DFT results

With evGW0@r2SCAN, we obtain for tetragonal ordered Mg0.6Zn0.4O (space group I4/mmm, no. 139) (external pressure of 12 GPa) a calculated band gap Eg of 5.37 eV.
Calculations on Cs2CaMnBr6 (space group P-3m1) with LDA yield a maximum atom-resolved spin moment of 4.587 μ_B.